First-principles data

TmNi₂RuBe₂ (Cmmm)
functional: DFT-LDA
bulk modulus: 175 GPa

SrGa12O19 (P63/mmc)
functional: r2SCAN meta-GGA
bulk modulus: 197 GPa

Ta₄Ni₄B₃ (P6̄m2)
functional: r2SCAN meta-GGA
bulk modulus: 256 GPa

Fe4Co3B2 (P4/mmm)
functional: r2SCAN meta-GGA
bulk modulus: 207 GPa

Be₃ZnGe₄As₈ (P4̄)
functional: r2SCAN meta-GGA
bulk modulus: 75 GPa

CsY₃ThCoNi₂C₉ (Pmn2₁)
functional: r2SCAN meta-GGA
bulk modulus: 94 GPa

Hf₂WC₃ (P6₃/mmc)
functional: r2SCAN meta-GGA
bulk modulus: 295 GPa

Hf₄Os₃Zn (Im3̄m)
functional: r2SCAN meta-GGA
bulk modulus: 208 GPa

ordered Hf₀.₂₅Zr₀.₇₅Si₂ (Pmm2)
functional: r2SCAN meta-GGA
bulk modulus: 132 GPa

antiperovskite Ca₃SnO (Pm3̄m)
functional: DFT (PBEsol)
bulk modulus: 60 GPa

rock-salt titanium carbide (Fm3̄m)
functional: r2SCAN meta-GGA
bulk modulus: 264 GPa
measured: bulk modulus 242 GPa (NaCl structure, from elastic constants)

Mo₂Ni₃P (P4₃32)
functional: r2SCAN meta-GGA
bulk modulus: 270 GPa

LaRuSiO (P4/nmm)
functional: DFT (PBEsol)
bulk modulus: 101 GPa

HfAl (R3̄m)
functional: r2SCAN meta-GGA
bulk modulus: 124 GPa

Ti₃P (I4̄)
functional: r2SCAN meta-GGA
bulk modulus: 153 GPa

ZrTa2C2 (R-3m)
functional: r2SCAN meta-GGA
bulk modulus: 252 GPa